bixbyite indium(III) oxide (No. 206), substitutional Ru on the In site (RuIn), charge +1, spin 1, on the In site with 6 O at a mean 2.18 Å, about Ci symmetry, nucleus: In with 6 O at 2.13 to 2.25 Å, 3.35 Å from the atom with the most spin, mean of 2 alike | DD-PBE0 on HSE06 geometries (remark: the isotropic part lacks core polarization) | ¹¹⁵In isotropic hyperfine constant: -4.90 MHz | anisotropic ¹¹⁵In hyperfine interaction constant b (A∥ = a + 2b): 0.53 MHz
zincblende indium(III) phosphide (No. 216), In antisite on the P site (InP), charge 0, spin 1, about C3v symmetry, nucleus: In with 3 P at 2.56 to 2.57 Å and 1 In at 2.65 Å, 2.65 Å from the atom with the most spin | DD-PBE0 on HSE06 geometries (remark: the isotropic part lacks core polarization) | ¹¹⁵In isotropic hyperfine constant: -106 MHz | anisotropic ¹¹⁵In hyperfine interaction constant b (A∥ = a + 2b): -1.05 MHz